DFT results

Within TASK, gallium(II) sulfide (space group Pnma) is found to have a calculated smallest vertical gap minus fundamental gap at the TASK level of 0.20 eV.
Within TASK, WBSe$_{3}$ (space group P-3m1) is found to have a calculated smallest vertical gap minus fundamental gap at the TASK level of 0.27 eV.
K$_{6}$NaMg$_{7}$H$_{8}$F$_{13}$ (space group Cm) was studied in TASK, where its calculated smallest vertical gap minus fundamental gap at the TASK level equals 0.00 eV.
Within TASK, AgGa$_{2}$AsS$_{2}$ (space group Pnnm) is found to have a calculated smallest vertical gap minus fundamental gap at the TASK level of 0.00 eV.
SrZnSiS$_{4}$ (space group P3$_{1}$) was studied in TASK, where its calculated smallest vertical gap minus fundamental gap at the TASK level equals 0.06 eV.
Within TASK, HfZr5N8 (space group Cm) is found to have a calculated smallest vertical gap minus fundamental gap at the TASK level of 0.22 eV.
TiSnO3 (space group P-31c) was studied in TASK, where its calculated smallest vertical gap minus fundamental gap at the TASK level equals 0.28 eV.
AlIrSe$_{3}$ (space group R3m) was studied in TASK, where its calculated smallest vertical gap minus fundamental gap at the TASK level equals 0.14 eV.
AuInO$_{2}$ (space group R-3m) was studied in TASK, where its calculated smallest vertical gap minus fundamental gap at the TASK level equals 1.02 eV.
Within TASK, AgAuIn$_{2}$S$_{4}$ (space group I-4) is found to have a calculated smallest vertical gap minus fundamental gap at the TASK level of 0.00 eV.
Within TASK, HgGa$_{2}$Si$_{6}$S$_{2}$ (space group P-3m1) is found to have a calculated smallest vertical gap minus fundamental gap at the TASK level of 0.12 eV.
Within TASK, W$_{2}$SiS$_{6}$ (space group Aem2) is found to have a calculated smallest vertical gap minus fundamental gap at the TASK level of 0.18 eV.
Within TASK, Cu$_{2}$ZnGaSi$_{2}$P$_{3}$S$_{3}$ (space group P3$_{1}$) is found to have a calculated smallest vertical gap minus fundamental gap at the TASK level of 0.34 eV.
barium oxide (space group P6$_{3}$/mmc) was studied in TASK, where its calculated smallest vertical gap minus fundamental gap at the TASK level equals 0.00 eV.
RaZnCl2F2 (space group Cmc21) was studied in TASK, where its calculated smallest vertical gap minus fundamental gap at the TASK level equals 0.07 eV.
magnesium nitride (space group R-3c) was studied in TASK, where its calculated smallest vertical gap minus fundamental gap at the TASK level equals 0.00 eV.
Within TASK, BaSr2CaSnSeS4 (space group Cmc21) is found to have a calculated smallest vertical gap minus fundamental gap at the TASK level of 0.00 eV.
Within TASK, Ba2Zn2TiN4 (space group P42/mcm) is found to have a calculated smallest vertical gap minus fundamental gap at the TASK level of 0.80 eV.
Within TASK, ZnAl$_{4}$As$_{4}$S (space group R3m) is found to have a calculated smallest vertical gap minus fundamental gap at the TASK level of 0.31 eV.
Within TASK, YSb$_{3}$Se$_{6}$ (space group P2$_{1}$/c) is found to have a calculated smallest vertical gap minus fundamental gap at the TASK level of 0.07 eV.
Y$_{4}$C$_{3}$ (space group I-43d) was studied in TASK, where its calculated smallest vertical gap minus fundamental gap at the TASK level equals 0.00 eV.
Na$_{2}$InIrS$_{4}$ (space group P2/c) was studied in TASK, where its calculated smallest vertical gap minus fundamental gap at the TASK level equals 0.00 eV.
3R-LaCuO$_{2}$ was studied in TASK, where its calculated smallest vertical gap minus fundamental gap at the TASK level equals 0.02 eV.
Within TASK, MgZnO2 (space group Pmc21) is found to have a calculated smallest vertical gap minus fundamental gap at the TASK level of 0.00 eV.